## Ta₇W in Im3̄m, No. 229
r2SCAN+rVV10 results
magnetic moment: 0.00 μB per atom

## bayerite Al(OH)₃ in P2₁/c, No. 14
hybrid DFT (HSE06) results
computed lowest direct bandgap: 7.57 eV